compound & space group & functional & result \\
\hline
Nb6FeNi & Pm-3 & r²SCAN & bulk modulus 181 GPa \\
HgCsF$_{6}$ & C2/m, No. 12 & r²SCAN shifted to the HSE06 gap & n$_{∞}$ 1.84; clamped-ion dielectric permittivity ε(∞) 3.37; refractive index at a wavelength of 589 nm 2.08; long-wavelength Δn 0.050; Δn at 589 nm 0.303; absorption threshold for vertical transitions at α = 1 μm⁻¹ 1.71 eV \\